DFT results

We ran r2SCAN+rVV10 on Al substituting for Ge (site 2 of 3) in SnGe3Te4 [Pm] (1 in 12) and found that its substitutional energy is -0.13 eV. We ran PBEsol+DMFT on Ni4Pd3Co(100) [I4/mmm] (3.7 Å slab) and found that its maximum long-time d-shell magnetic moment in the paramagnetic phase is 1.882 Bohr magnetons and its highest instantaneous on-site magnetic moment of the d electrons is 1.956 Bohr magnetons. When Sb incorporated on the As sublattice (SbAs) in AuTa4C2As [P-6m2] (on 1 of 4 sublattice sites) is calculated with DFT (r2SCAN), the lattice parameter a is 3.262 angstrom, the c is 12.76 angstrom, the ⟨dNN⟩ (dopant site, 6-fold coordination) is 2.746 angstrom and the relative change in mean atomic volume is 1.412 %. We ran r2SCAN+SOC on PdLa3 [Pnma] and found that its volume is 32.3 Å³ per atom. We ran HSEsol on Sn2Pb2MgSe5(100) [Imm2] (8.3 Å slab) and found that its computed lowest direct bandgap is 1.531 eV. We ran TM on BiLaCs2Se4 [P2/m] and found that its harmonic mean of the directional hole effective masses is 0.568 m_e. When ZnPd2Fe(110) [P4/mmm] (7.8 Å slab) is calculated with WC, the WF is 4.44 eV. We ran DFT (r2SCAN) on Bi substituting for Te in Ag2ZnGeTe4 [I-42m] (1 in 16) and found that its substitutional energy is 1.12 eV. We ran PET-OMat-S (machine-learned potential) on ordered W0.75Mo0.25C [Imm2] and found that its volume is 10.5 Å³ per atom. We ran DFT (r2SCAN) on Au substituting for Si in tetragonal SiS2 [I-42d] (1 in 8) and found that its lattice parameter a is 5.757 angstrom, its c is 8.271 angstrom, its ⟨dNN⟩ (dopant site, 4-fold coordination) is 2.352 angstrom and its relative change in mean atomic volume is 2.511 %. When neutral antisite Y on the Mg sublattice (YMg) (next to 10 Mg and 2 Y) in SnYMg14 [P-6m2] (supercell size: 32 atoms) is calculated with hybrid DFT (HSE06), the density of states within about 0.4 eV of the Fermi energy is 0.458 states/eV per atom. We ran DFT (r2SCAN) on Al3NiCa3Si2(10-10) [P-62m] (5.9 Å slab) and found that its computed band gap is 0.00 eV. When a neutral Al vacancy (VAl) (site 1 of 2) in ordered CoGa0.25Al0.75 [Pmmm] (32-site supercell, all Δμ = 0 relative to the elemental phases) is calculated with SevenNet-l3i5 (machine-learned potential), the E_f is 3.30 eV. We ran DFT (PBEsol) on Pd5Se2 [C2/c] and found that its heat of formation is -0.20 eV/atom. When Ga2In2Ca(100) [I4/mmm] (6.8 Å slab) is calculated with mTASK, the density of states within about 0.2 eV of the Fermi energy is 0.418 states/eV per atom. When the (110) surface of Zr2ZnIn [Pmmm] (5.0 Å film) is calculated with DFT (PBEsol), the density of states within about 0.2 eV of the Fermi energy is 1.229 states/eV per atom. When the neutral H interstitial (H_i) in ordered Ge0.9Si0.1 [I-4] (supercell size: 40 atoms) is calculated with hybrid DFT (HSE06), the computed width of the largest electronic gap close to EF is 0.683 eV and the computed HOMO-LUMO gap is 0.000 eV. We ran SevenNet-0+D3(BJ) (machine-learned potential) on Mo incorporated on the Ti sublattice (MoTi) in TiS2 [I41/amd] (on 1 of 8 sublattice sites) and found that its substitutional energy is 1.81 eV. When Ge incorporated on the B sublattice (GeB) (next to 3 P and 1 Sb) in B3P2Sb [Imm2] (on 1 of 27 sublattice sites) is calculated with DFT (r2SCAN), the substitutional energy is 2.33 eV. When In5Rh4Ir(110) [P4/mmm] (8.8 Å slab) is calculated with hybrid DFT (HSE06), the density of states within about 0.2 eV of the Fermi energy is 0.324 states/eV per atom. When Zr7TaAu2C4As2 [Cm] (close pair) is calculated with DFT (PBEsol) (remark: doubtful), the pair interaction energy (negative = attractive) is -0.005 eV. We ran DFT-LDA on Pd3Mn2(001) [I4/mmm] (15.5 Å slab) (remark: not the ground state) and found that its net spin moment is 1.78 μB/atom. When a neutral In vacancy (VIn) (site 2 of 2) in In2MnGeO6 [R3] (supercell size: 40 atoms) is calculated with hybrid DFT (HSE06), the computed width of the largest electronic gap close to EF is 2.286 eV, the computed HOMO-LUMO gap is 2.286 eV, the net magnetic moment of the simulation cell (spin only) is 17 Bohr magnetons and the largest atomic spin magnetic moment is 4.372 Bohr magnetons. We ran DFT (r2SCAN) on a slab model of the (110) surface of GaFeV (around 10 angstroms thick, outermost gallium swapped out for indium) (remark: doubtful) and found that its density of states within about 0.2 eV of the Fermi energy is 0.547 states/eV per atom, its spin polarisation of the electronic states near the Fermi level is -0.85 % and its largest atomic spin magnetic moment is 2.256 Bohr magnetons. When the (100) surface of ZrTiSn [I4/mmm] (5.9 Å film) is calculated with hybrid DFT (HSE06), the computed band gap is 0.00 eV. When the (101) surface of SrCa2Au3 [P4/mmm] (13.8 Å film) is calculated with hybrid DFT (HSE06), the density of states within about 0.2 eV of the Fermi energy is 0.555 states/eV per atom. When Zr2N2Se(10-11) [P63/mmc] (12.2 Å slab) is calculated with DFT (PBEsol), the surface energy is 1.80 J m-2. We ran BEEF-vdW on Gd3ScCu16Ga4 [P-43m] and found that its net spin moment is 0.88 μB/atom. When neutral antisite Si on the As sublattice (SiAs) in Rh6MgSiAs3 [P-6m2] (supercell size: 33 atoms) is calculated with AM05, the density of states within about 0.4 eV of the Fermi energy is 0.455 states/eV per atom. When Ga2NiSc(010) [Cmcm] (18.9 Å slab) is calculated with vdW-DF3-opt1, the density of states within about 0.2 eV of the Fermi energy is 0.510 states/eV per atom. When As incorporated on the Ge sublattice (AsGe) in Al2AuBaGe [I4mm] (on 1 of 5 sublattice sites) is calculated with DFT (r2SCAN), the density of states within about 0.4 eV of the Fermi energy is 0.297 states/eV per atom. We ran DFT (r2SCAN) on V substituting for Te in TeO3 [R-3c] (1 in 8) and found that its lattice parameter a is 4.945 angstrom, its c is 13.06 angstrom, its ⟨dNN⟩ (dopant site, 6-fold coordination) is 1.860 angstrom and its relative change in mean atomic volume is -0.144 %.